{"formula": "CoSi", "sg": "P2_13", "case": "isolated [100] nanowire with a diameter of 1.21 nm, made, 48 atoms per repeat, as Co24Si24, 300 K, current along the wire", "xc": "PBEsol on rescaled r²SCAN geometries", "remark": "not checked against measurements; functionals differ widely on its moments; the k-mesh may miscount a channel", "ballistic conductance G with a rigid -0.2 eV shift of the Fermi level [G₀]": 3.19, "ballistic conductance G with a rigid -0.1 eV shift of the Fermi level [G₀]": 3.33, "ballistic conductance G with a rigid +0.1 eV shift of the Fermi level [G₀]": 3.43, "ballistic conductance G with a rigid +0.2 eV shift of the Fermi level [G₀]": 2.79}
{"formula": "SiOCH3 adsorbed on Si-terminated TaSi2(10-12)", "xc": "rev-vdW-DF2", "q_Bader(ads) [e]": -0.18, "adsorbate-induced work function change, one adsorbate per 1.53 nm² [eV]": -0.25, "highest adsorbate normal-mode frequency (harmonic approximation) [cm-1]": 3028}
{"formula": "a-In2O3", "case": "15 O atoms (those within 4 Å of the defect) at an O vacancy holding one H (charge +1; as H on metal; the missing O was bonded to 3 In; nearest metals In at 1.6 Å, In at 2.2 Å, In at 2.4 Å, In at 3.1 Å and In at 3.8 Å)", "xc": "r²SCAN", "remark": "not checked against measurements; a learned potential made the glass; includes a lasting rearrangement of the glass; without the cell's charged background, about 0.2 eV higher per unit of positive charge", "average initial-state O 1s BE shift vs. the same atoms in the defect-free cell [eV]": 0.05}
{"formula": "Si(100)-(2×1) with one OH and one H on each dimer, all OH on the same side of the dimer row, after replacing 3.4 OH per nm² by F", "case": "1.18 nm² cell", "xc": "r²SCAN+rVV10", "remark": "this method missed its lab check on level shifts", "shift of the vacuum level from the unmodified surface, relative to the potential deep in the slab [eV]": 1.05}
{"formula": "Si0.5Ge0.5(100)-(2×1), with one F on each dimer atom", "case": "etch step (*GeF)(*Si)2SiF + HF(g) → (*Si)2SiF2 + *GeHF (HF breaking the Si-Ge dimer bond), at the Si that starts bonded to F at 1.60, Si at 2.35, Si at 2.36 and Ge at 2.47 Å, whose 2.47 Å bond breaks, 1.22 nm² cell", "xc": "r²SCAN+rVV10", "remark": "this method missed its lab check on barriers; one random arrangement of the alloy", "forward barrier from the adsorbed state [eV]": 1.32, "ETS (relative to separated reactants) [eV]": 0.81, "reverse barrier height [eV]": 2.58}
{"formula": "amorphous In-Ga-Zn oxide (In:Ga:Zn = 1:3:2)", "case": "O atom (bonded to 3 Ga at 1.86 to 1.89 Å), defect-free, quenched sample 5", "xc": "HSE06 on r²SCAN geometries", "remark": "such values missed their lab check; a learned potential made the glass", "¹⁷O quadrupole coupling C_Q (eQV_zz/h) [MHz]": 6.40}
{"formula": "fluorinated m-ZrO2(-111), F areal density 18.0 × 10¹⁴ cm⁻²", "case": "ligand transfer F* + SiCl2(CH3)2 → Cl* + SiFCl(CH3)2, which hands Cl to a top Zr atom (originally bonded to 5 F and 3 O), 1.33 nm² cell", "xc": "RPBE//r²SCAN+rVV10", "remark": "not checked against measurements; the starting site has a lower form; the surface is metastable, as it has a lower form", "reactant adsorption energy before reaction (negative means binding) [eV]": 0.30, "final-state energy before desorption, relative to the separated reactants [eV]": 1.00, "ΔE (separated reactants → separated products, most stable surface structure found) [eV]": 0.14}
{"formula": "GaAs(110) slab with each top Ga terminated by a single OH and each top As by a single H", "case": "adsorbed product of the step O-H* + Hf(NMe2)4 → O-Hf(NMe2)3* + HNMe2, coverage 0.74 per nm²", "xc": "r²SCAN on r²SCAN+rVV10 geometries", "remark": "the surface is metastable, as it has a lower form; the product may have lower forms", "ΔVL on adsorption with respect to the adsorbate-free substrate [eV]": -0.26}